PBEsol (partly with r²SCAN force constants) + T-matrix and Boltzmann transport predicts that the Au$_\text{C}$ defect in 4H-silicon carbide (4H structure, h site of the C sublattice, defect charge +3, 1 × 10^20 defects per cm³, scattering by free carriers omitted, mean over directions) (remark: the same calculation in r2SCAN missed its lab check on dopants that give free carriers; the defect's scattering is probably a little low; from a small supercell, whose images affect the defect strongly) has a lattice thermal conductivity at 300 K (free paths limited by boundaries to 20 nm) of 23.8 W/(m K), a lattice thermal conductivity at 300 K (free paths limited by boundaries to 100 nm) of 50.5 W/(m K) and a lattice thermal conductivity at 300 K (free paths limited by boundaries to 1000 nm) of 84.4 W/(m K).